When cubic intermetallic GdTaRu2 in Fm-3m, no. 225 is calculated with r2SCAN, the formation energy per atom is -0.27 eV/atom.